When LiMn5Ge2 (space group I-42d) is calculated with DFT (PBE), the density is 7.30 g/cm³, the energy above competing phases is 55 meV/atom, the cohesive energy is 3.65 eV/atom and the states at Fermi level is 0.49 per eV per atom.
We ran DFT (r2SCAN) on CuNi(TeO3)2 (space group P21/c) and found that its volume is 11.9 Å³ per atom.
We ran HSEsol on Cd4Br3Cl5 (space group P-3m1) and found that its computed band gap is 4.40 eV.
We ran HSEsol on Ti3Se3SCl4 (space group P1) and found that its computed least direct gap is 0.90 eV, its density is 3.53 g/cm³ and its energy above competing phases is 48 meV/atom.
We ran DFT (r2SCAN) on YPdSn (space group P-62m) and found that its magnetic moment is 0.00 μB per atom.
When Cs5GdTe4 (space group Pmmn) is calculated with DFT (PBE), the density is 3.58 g/cm³, the energy above competing phases is 38 meV/atom and the cohesive energy is 2.85 eV/atom.
When Cs2LiBi (space group Cmcm) is calculated with hybrid DFT (HSE06), the computed least direct gap is 1.14 eV.
We ran r2SCAN linear response on CoFe2TcO6 (space group Pna21) and found that its Curie-Weiss temperature by linear response is -935 K.
When Na2Ni(SO4)F2 (space group C2/m) is calculated with DFT (r2SCAN), the magnetic moment is 0.00 μB per atom.
We ran r2SCAN linear response, Monte Carlo on PbCuO2 (space group Imma) (transition: Néel) and found that its Néel temperature by linear response is 147 K.
When K3OCl (space group Cmcm) is calculated with DFT (r2SCAN), the formation energy is -1.57 eV per atom.
When C2N2S4 (space group C2) is calculated with r2SCAN+D4, the volume is 22.1 Å³ per atom.
When Fe3Rh (space group Pm-3m) is calculated with DFT (r2SCAN), the largest atomic moment is 3.15 μB, the magnetisation is 2.24 T, the size of the spin polarisation at Fermi level is 66 % and the lead of parallel spins over the best other order is 47 meV per magnetic atom. In the lab, Fe0.75Rh0.25 (alloy) shows a saturation moment per atom of 2.39 μB (0 K).
We ran DFT (r2SCAN) on BaPdGe (space group P213) and found that its formation energy is -0.82 eV per atom.
When ErPt2B (space group P6222) is calculated with DFT (r2SCAN), the volume is 16.0 Å³ per atom.
We ran DFT (PBE) on TbNiIn2 (space group Cmcm) (remark: 4f moments left out) and found that its magnetic moment is 0.00 μB per atom.